Simulation summary

the reaction Al(CH3)2(Cp)* → Al(CH3)(Cp)* + CH3* on Al/Ni-terminated NiAl(110); harmonic transition-state theory on RPBE//rev-vdW-DF2 (remark: the reactant is unbound in this method, so this means little); log10 of the rate constant of the forward reaction in s⁻¹ at 200 °C: 12.6; log10 of the rate constant of the forward reaction in s⁻¹ at 300 °C: 12.8; log10 of the rate constant of the forward reaction in s⁻¹ at 400 °C: 12.9
loss of one H atom from adsorbed CHC to the surface, forming C2* and H*, on Si-terminated NiSi2(111); harmonic transition-state theory on r²SCAN+rVV10//rev-vdW-DF2 (remark: the same calculation in rev-vdW-DF2 missed its lab check on barriers); log10 of the rate constant of the forward reaction in s⁻¹ at 200 °C: 0.7; log10 of the rate constant of the forward reaction in s⁻¹ at 300 °C: 2.9; log10 of the rate constant of the forward reaction in s⁻¹ at 400 °C: 4.4; log10 kb (s⁻¹ per site, unit coverages) at 300 °C: 5.4
*CH2CHCCH2 → *CH2CCHCH + *H over Ru(10-15); harmonic transition-state theory on r²SCAN+rVV10//rev-vdW-DF2 (remark: the same calculation in rev-vdW-DF2 missed its lab check on barriers); log10 of the rate constant of the forward reaction in s⁻¹ at 200 °C: 11.3; log10 of the rate constant of the forward reaction in s⁻¹ at 300 °C: 11.6; log10 of the rate constant of the forward reaction in s⁻¹ at 400 °C: 11.9; log10 kb (s⁻¹ per site, unit coverages) at 300 °C: 7.0
reaction IrCl(CO)3* + Si* → Ir(CO)3* + SiCl* on Si-terminated IrSi(011) (axes b < a < c); harmonic transition-state theory on optB88-vdW//rev-vdW-DF2 (remark: the same calculation in rev-vdW-DF2 missed its lab check on barriers); base-10 logarithm of the per-site forward rate constant in s⁻¹ at 200 °C and unit coverages: 6.0; base-10 logarithm of the per-site forward rate constant in s⁻¹ at 300 °C and unit coverages: 7.2; base-10 logarithm of the per-site forward rate constant in s⁻¹ at 400 °C and unit coverages: 8.0; log10 kb (s⁻¹ per site, unit coverages) at 300 °C: 3.8
scission of surface-bound CCHCHCCHO into surface-bound CCHCHC and HCO on Ir(111); harmonic transition-state theory on rev-vdW-DF2 (remark: this method missed its lab check on barriers); log10 of the rate constant of the forward reaction in s⁻¹ at 200 °C: 6.3; log10 of the rate constant of the forward reaction in s⁻¹ at 300 °C: 7.5; log10 of the rate constant of the forward reaction in s⁻¹ at 400 °C: 8.3; log10 kb (s⁻¹ per site, unit coverages) at 300 °C: 4.3
reaction (CH3)2NNH2* + O* → CH3N(CH2)NH2* + OH* on the Mo(110) surface; harmonic transition-state theory on rev-vdW-DF2 (remark: this method missed its lab check on barriers); base-10 logarithm of the per-site forward rate constant in s⁻¹ at 200 °C and unit coverages: -0.2; base-10 logarithm of the per-site forward rate constant in s⁻¹ at 300 °C and unit coverages: 2.0; base-10 logarithm of the per-site forward rate constant in s⁻¹ at 400 °C and unit coverages: 3.6; log10 kb (s⁻¹ per site, unit coverages) at 300 °C: 4.6
reaction Cu(hfac)(vtms)* → Cu(vtms)* + hfac* on Al-terminated θ-CuAl2(001) precovered with 15.9 Al per nm², 1.83 nm² cell, hfac: hexafluoroacetylacetonate, vtms: vinyltrimethylsilane, SiC5H12; harmonic transition-state theory on RPBE//rev-vdW-DF2 (remark: the surface itself rearranges; a bond is so stretched that an adsorbate may be little more than its pieces; an adsorbed state may be short-lived; it may split as it lands; the saddle has no imaginary mode on a rigid slab; may be too fast, as any rise to the separated fragments isn't counted); log10 of the rate constant of the forward reaction in s⁻¹ at 200 °C: 13.0; log10 of the rate constant of the forward reaction in s⁻¹ at 300 °C: 12.9; log10 of the rate constant of the forward reaction in s⁻¹ at 400 °C: 12.9
loss of one Cl atom from adsorbed MoCl5 to the surface, forming MoCl4* and Cl*, on Si-terminated Mo5Si3(110); harmonic transition-state theory on optB88-vdW//rev-vdW-DF2 (remark: the same calculation in rev-vdW-DF2 missed its lab check on barriers; it probably has a faster way to split); log10 of the rate constant of the forward reaction in s⁻¹ at 200 °C: 11.7; log10 of the rate constant of the forward reaction in s⁻¹ at 300 °C: 12.0; log10 of the rate constant of the forward reaction in s⁻¹ at 400 °C: 12.1; log₁₀ of the surface reaction probability per collision from the gas phase at 300 °C: 0.0
Ti(NH2)Br4(ads) → TiBr4(ads) + NH2(ads) on mixed-terminated (N/Ti) TiN(100); harmonic transition-state theory on optB88-vdW//rev-vdW-DF2 (remark: the same calculation in rev-vdW-DF2 missed its lab check on barriers); log10 of the rate constant of the forward reaction in s⁻¹ at 200 °C: 1.1; log10 of the rate constant of the forward reaction in s⁻¹ at 300 °C: 3.1; log10 of the rate constant of the forward reaction in s⁻¹ at 400 °C: 4.5; log10 kb (s⁻¹ per site, unit coverages) at 300 °C: 1.8
SiCl4_ad → SiCl3_ad + Cl_ad on RhSi(011) (MnP-type, Si-terminated, axes b < a < c); harmonic transition-state theory on RPBE//rev-vdW-DF2 (remark: the reactant is unbound in this method, so this means little); log10 of the rate constant of the forward reaction in s⁻¹ at 200 °C: 0.3; log10 of the rate constant of the forward reaction in s⁻¹ at 300 °C: 2.5; log10 of the rate constant of the forward reaction in s⁻¹ at 400 °C: 4.0
reaction SiH2N(C(CH3)(NCH(CH3)2))(CH(CH3)2)* → SiHN(C(CH3)(NCH(CH3)2))(CH(CH3)2)* + H* on Ni/Si-terminated NiSi(010) (axes b < a < c); harmonic transition-state theory on r²SCAN+rVV10//rev-vdW-DF2 (remark: the same calculation in rev-vdW-DF2 missed its lab check on barriers); log10 of the rate constant of the forward reaction in s⁻¹ at 200 °C: 8.9; log10 of the rate constant of the forward reaction in s⁻¹ at 300 °C: 9.7; log10 of the rate constant of the forward reaction in s⁻¹ at 400 °C: 10.2; log10 kb (s⁻¹ per site, unit coverages) at 300 °C: 8.6
the reaction ZnF2* → ZnF* + F* on W(110); harmonic transition-state theory on optB88-vdW//rev-vdW-DF2 (remark: the same calculation in rev-vdW-DF2 missed its lab check on barriers; an adsorbate has partly split; no saddle, as the path falls straight to the products); log10 of the rate constant of the forward reaction in s⁻¹ at 200 °C: 11.8; log10 of the rate constant of the forward reaction in s⁻¹ at 300 °C: 11.8; log10 of the rate constant of the forward reaction in s⁻¹ at 400 °C: 11.8
the reaction C2H2* → CHC* + H* on Si-terminated C49-TiSi2(021) (axes a < c < b); harmonic transition-state theory on optB88-vdW//rev-vdW-DF2 (remark: the same calculation in rev-vdW-DF2 missed its lab check on barriers); log10 of the rate constant of the forward reaction in s⁻¹ at 200 °C: 8.8; log10 of the rate constant of the forward reaction in s⁻¹ at 300 °C: 9.6; log10 of the rate constant of the forward reaction in s⁻¹ at 400 °C: 10.1; log10 kb (s⁻¹ per site, unit coverages) at 300 °C: 9.2; log₁₀ of the surface reaction probability per collision from the gas phase at 300 °C: 0.0
the reaction MoF6* + SiH3* → MoF5* + SiH3F* on Si-terminated hexagonal MoSi2(10-11); harmonic transition-state theory on optB88-vdW//rev-vdW-DF2 (remark: the same calculation in rev-vdW-DF2 missed its lab check on barriers; the surface itself rearranges; only an estimate, as no saddle converged; further bonds break past the saddle); base-10 logarithm of the per-site forward rate constant in s⁻¹ at 200 °C and unit coverages: -7.5; base-10 logarithm of the per-site forward rate constant in s⁻¹ at 300 °C and unit coverages: -4.1; base-10 logarithm of the per-site forward rate constant in s⁻¹ at 400 °C and unit coverages: -1.6; log10 kb (s⁻¹ per site, unit coverages) at 300 °C: -6.0
dissociation step *COH → *OH + *C on the (100) facet of CoSi terminated by both Co and Si; harmonic transition-state theory on RPBE//rev-vdW-DF2; log10 of the rate constant of the forward reaction in s⁻¹ at 200 °C: 0.0; log10 of the rate constant of the forward reaction in s⁻¹ at 300 °C: 2.2; log10 of the rate constant of the forward reaction in s⁻¹ at 400 °C: 3.8
reaction Al(EtCp)I* → Al(EtCp)* + I* on Al/Co-terminated CoAl(110); harmonic transition-state theory on optB88-vdW//rev-vdW-DF2 (remark: the same calculation in rev-vdW-DF2 missed its lab check on barriers; an earlier saddle may be higher); log10 of the rate constant of the forward reaction in s⁻¹ at 200 °C: 6.6; log10 of the rate constant of the forward reaction in s⁻¹ at 300 °C: 7.5; log10 of the rate constant of the forward reaction in s⁻¹ at 400 °C: 8.2; log10 kb (s⁻¹ per site, unit coverages) at 300 °C: 2.0
AlH3Cl(a) → AlH2Cl(a) + H(a) on Al3Sc(111)-Al/Sc; harmonic transition-state theory on rev-vdW-DF2 (remark: this method missed its lab check on barriers; the saddle has no imaginary mode on a rigid slab; the saddle is mainly another motion than the bond's breaking); log10 of the rate constant of the forward reaction in s⁻¹ at 200 °C: 11.6; log10 of the rate constant of the forward reaction in s⁻¹ at 300 °C: 11.6; log10 of the rate constant of the forward reaction in s⁻¹ at 400 °C: 11.6; log10 kb (s⁻¹ per site, unit coverages) at 300 °C: 8.1
*CH3CCH2 → *CH2CCH2 + *H over Cu(111); harmonic transition-state theory on RPBE//rev-vdW-DF2; log10 of the rate constant of the forward reaction in s⁻¹ at 200 °C: 1.7; log10 of the rate constant of the forward reaction in s⁻¹ at 300 °C: 3.6; log10 of the rate constant of the forward reaction in s⁻¹ at 400 °C: 4.9; log10 kb (s⁻¹ per site, unit coverages) at 300 °C: 8.5
dissociation of adsorbed AlH3(N(CH3)3) into adsorbed AlH2(N(CH3)3) and an adsorbed H atom on the Al-terminated (110) surface of Al3Ta; harmonic transition-state theory on r²SCAN+rVV10//rev-vdW-DF2 (remark: the same calculation in rev-vdW-DF2 missed its lab check on barriers; the saddle is mainly another motion than the bond's breaking); log10 of the rate constant of the forward reaction in s⁻¹ at 200 °C: 9.7; log10 of the rate constant of the forward reaction in s⁻¹ at 300 °C: 10.4; log10 of the rate constant of the forward reaction in s⁻¹ at 400 °C: 10.9; log₁₀ of the surface reaction probability per collision from the gas phase at 300 °C: 0.0
loss of one Cl atom from adsorbed SiClI to the surface, forming SiI* and Cl*, on Si-terminated NbSi2(10-12); harmonic transition-state theory on rev-vdW-DF2 (remark: this method missed its lab check on barriers); log10 of the rate constant of the forward reaction in s⁻¹ at 200 °C: 8.6; log10 of the rate constant of the forward reaction in s⁻¹ at 300 °C: 9.3; log10 of the rate constant of the forward reaction in s⁻¹ at 400 °C: 9.7
*CoH(PF3)3 → *CoH(PF3)2 + *PF3 on the Si-terminated (111) facet of CoSi2; harmonic transition-state theory on RPBE//rev-vdW-DF2; log10 of the rate constant of the forward reaction in s⁻¹ at 200 °C: 6.0; log10 of the rate constant of the forward reaction in s⁻¹ at 300 °C: 7.4; log10 of the rate constant of the forward reaction in s⁻¹ at 400 °C: 8.4; log10 kb (s⁻¹ per site, unit coverages) at 300 °C: -0.6
elementary step CHCHC* → CHC* + CH* on Si-terminated PtSi(011) (b < a < c setting); harmonic transition-state theory on rev-vdW-DF2 (remark: this method missed its lab check on barriers); log10 of the rate constant of the forward reaction in s⁻¹ at 200 °C: -7.2; log10 of the rate constant of the forward reaction in s⁻¹ at 300 °C: -3.4; log10 of the rate constant of the forward reaction in s⁻¹ at 400 °C: -0.8
the reaction Al(C2H5)Br2* → AlBr2* + C2H5* on Al-terminated γ-TiAl(110); harmonic transition-state theory on optB88-vdW//rev-vdW-DF2 (remark: the same calculation in rev-vdW-DF2 missed its lab check on barriers); log10 of the rate constant of the forward reaction in s⁻¹ at 200 °C: 9.1; log10 of the rate constant of the forward reaction in s⁻¹ at 300 °C: 9.7; log10 of the rate constant of the forward reaction in s⁻¹ at 400 °C: 10.1; log10 kb (s⁻¹ per site, unit coverages) at 300 °C: 11.2; log₁₀ of the surface reaction probability per collision from the gas phase at 300 °C: 0.0
Al(C2H5)2(ads) → Al(C2H5)(ads) + C2H5(ads) on mixed-terminated (Al/Ir) IrAl(110); harmonic transition-state theory on RPBE//rev-vdW-DF2; log10 of the rate constant of the forward reaction in s⁻¹ at 200 °C: 10.0; log10 of the rate constant of the forward reaction in s⁻¹ at 300 °C: 10.5; log10 of the rate constant of the forward reaction in s⁻¹ at 400 °C: 10.9; log10 kb (s⁻¹ per site, unit coverages) at 300 °C: 4.9